Calculated properties

At the HSE06 level, Cs2MnSnTe4 (space group P-1) shows a calculated largest energy gap near the Fermi level of 1.656 eV, a calculated ε(lowest unoccupied) − ε(highest occupied) of 1.656 eV and a maximum local spin moment of 4.601 μ_B.
According to PBEsol, Cs2KRhCl6(1 1 0) surface (space group Fm-3m) (11.2 Å film) has an IP of 5.39 eV.
At the PBEsol level, PbF3(0 0 1) surface (space group Fm-3m) (13.5 Å film) shows a γ_surf of 0.18 J/m2.
At the r²SCAN level, a neutral In-on-Sb antisite (In_Sb) (site 3 of 3) in InGa5P3Sb3 (space group P1) (24-atom cell, from the pure elements) (remark: doubtful) shows a formation energy of 0.99 eV.
According to HSE12s, Sr2ZnO3(0 0 1) surface (space group C2/c) (11.8 Å film) has an IP of 5.59 eV.
According to LDA, a neutral Hf-on-Ti antisite (Hf_Ti) (site 1 of 4) in HfTi4NbN6 (space group P3m1) (48-atom cell) has a DOS within ~0.4 eV of E_F of 0.410 states/eV per atom.
According to PBEsol, ordered Ta0.25Nb0.75Ru3 (space group Im-3m) has a DOS within ~0.4 eV of E_F of 1.095 states/eV per atom, a G_H of 145.5 GPa, a Young's modulus (Voigt–Reuss–Hill average) of 375.4 GPa, a highest zone-center phonon frequency of the computed cell of 211.6 cm-1, an excess enthalpy over a mechanical mixture of Pm-3m NbRu3 and Pm-3m TaRu3 of -0.422 meV/atom and a VRH Poisson's ratio of 0.290.
At the r²SCAN level, KAuH3 (space group I4/mmm) shows a calculated largest energy gap near the Fermi level of 1.921 eV and a calculated ε(lowest unoccupied) − ε(highest occupied) of 1.921 eV.
According to r²SCAN, the neutral Ge vacancy (V_Ge) in a sheet of GST-124 (GeSb2Te4) (28-atom cell, from the pure elements) has a formation energy of 1.21 eV.
At the r²SCAN level, a neutral N interstitial in Zr4InTe8 (space group R-3m) (26-atom cell, from the pure elements) shows a formation energy of -0.14 eV.
At the vdW-DF-cx level, Rh substituting for Co in Ir7Co (space group Fm-3m) (1 in 4) shows a DOS within ~0.4 eV of E_F of 1.135 states/eV per atom, a spin polarization around the Fermi energy of 4.13 % and a maximum local spin moment of 1.136 μ_B.
At the r2SCAN+rVV10 level, Mo8AlCdGe2C4 (space group Imm2) shows a calculated energy gap of 0.00 eV.
According to HSE06, Y17SbB36 (space group R-3m) has a DOS within ~0.4 eV of E_F of 0.216 states/eV per atom.
According to PET-OMat-S (machine-learned potential), a substitutional Al impurity at the As site (Al_As) (site 2 of 2) in Y8GeAs4S3 (space group R-3m) (1 in 8) has a ΔE_sub of 3.39 eV.
At the HSE06+D3 level, a sheet of GaSBr (space group Pmn21) (2 layers) shows a calculated energy gap of 3.51 eV.
According to r²SCAN, ordered CuIn0.5Ga0.5O2 (space group Imm2) has a unit-cell parameter a of 3.129 Å, a b-axis length of 22.95 Å and a cell length c of 5.462 Å.
At the PBEsol level, Fe3Co2(1 1 0) surface (space group P4/mmm) (7.9 Å film) shows a γ_surf of 2.74 J/m2.
At the r2SCAN+rVV10 level, a substitutional Pd impurity at the Cu site (Pd_Cu) (8-fold site) in Sr5Cu3 (space group Fmmm) (1 in 12) shows a ΔE_sub of -1.36 eV.
At the v2-sregTM level, a substitutional Al impurity at the Pt site (Al_Pt) (11-fold site) in hexagonal diplatinum silicide (5.56% Al) shows a DOS within ~0.4 eV of E_F of 0.192 states/eV per atom.
According to HSE03, a sheet of 2H-vanadium(IV) selenide (space group P63/mmc) (2 layers) has a net spin moment of 0.33 μB per atom.
According to LDA, a substitutional S impurity at the Te site (S_Te) in ordered ScTe0.5Se0.5 (space group P63/mmc) (1 in 8) has a DOS within ~0.4 eV of E_F of 0.500 states/eV per atom.
At the r2SCAN+rVV10 level, Pt4NiAl2Co3 (space group Amm2) shows a V/N of 13.1 Å3/atom.
At the PBEsol level, Au8In (space group I4/mmm) shows a V/N of 17.4 Å3/atom.
According to PBEsol, Ti3Zn3N (space group Fd-3m) has a DOS within ~0.4 eV of E_F of 0.716 states/eV per atom.